Computed values

At the optB88-vdW level, InNa2 [I4/mcm] (remark: doubtful) shows a near-Fermi-level density of states (DOS, window half-width ≈ 0.2 eV) of 0.395 states/eV per atom.